With PBEsol, we obtain for V₃W₃Ge₂ (space group R32) a density of states within about 0.2 eV of the Fermi energy of 0.400 states/eV per atom, a G_Hill of 134.7 GPa, a Young's modulus E in the Hill approximation of 341.7 GPa, a C11 of 419.2 GPa, a C12 of 154.8 GPa and a C13 of 165.3 GPa.

With HSE06, we obtain for CaAg₄Zn₂ (space group I4/mmm) a density of states within about 0.2 eV of the Fermi energy of 0.292 states/eV per atom.

Calculations on Ta2AlC MAX phase (space group P63/mmc) with HSE06 yield a density of states within about 0.2 eV of the Fermi energy of 0.276 states/eV per atom.

With r2SCAN, we obtain for the (001) surface of MnIr4 (space group I4/m) (5.7 Å film) (remark: not the ground state) a density of states within about 0.2 eV of the Fermi energy of 1.140 states/eV per atom, an electron spin polarization in an energy window around EF of 15.54 % and a max. atomic spin moment ms of 4.180 Bohr magnetons.